{"formula": "AgAsLiPTh", "sg": "P3m1", "case": "without spin polarization", "xc": "HSEsol", "calculated least direct gap [eV]": 1.76, "density [g/cm³]": 7.22}
{"formula": "strontium hafnium vanadium oxide (SrHfV2O8)", "sg": "P-1", "xc": "r2SCAN", "calculated least direct gap [eV]": 2.85}
{"formula": "As2O5", "sg": "P2_1/c", "xc": "HSE06", "calculated least direct gap [eV]": 3.31, "density [g/cm³]": 4.76, "energy above competing phases [meV/atom]": 64, "measured": "As2O5 (phase not stated): density 4.32 g/cm³ (described as amorphous powder)"}
{"formula": "MgNiO3", "sg": "R-3", "xc": "r2SCAN+U", "calculated least direct gap [eV]": 1.94}
{"formula": "tin oxide (SnO2)", "sg": "Pbcn", "xc": "HSE06", "calculated least direct gap [eV]": 3.08, "density [g/cm³]": 6.99, "energy above competing phases [meV/atom]": 12, "measured": "SnO2 (P42/mnm): band gap 3.6 eV (bulk), density 6.99 g/cm³"}
{"formula": "Sr5Ti2N6", "sg": "C2/c", "xc": "HSE06", "calculated least direct gap [eV]": 2.58, "calculated band gap with spin-orbit coupling [eV]": 2.58, "density [g/cm³]": 4.29, "energy above competing phases [meV/atom]": 29}
{"formula": "neodymium samarium oxide (NdSmO3)", "sg": "R-3", "xc": "HSE06+D3", "remark": "4f levels left out", "calculated least direct gap [eV]": 5.76}
{"formula": "PtSbAs", "sg": "P213", "xc": "HSE06", "calculated least direct gap [eV]": 0.78}